Simulation summary

compound  symmetry  method  calculated smallest direct band-gap energy E_g,dir [eV]
BN5Sr2  R-3m  HSE06  3.67
Ba2H5Ir  Pmn2_1  HSE06  1.32
NaO6Sb2Ta  P-31c  r²SCAN  3.88
Hg2SiTe4  I-42m  HSE06  0.80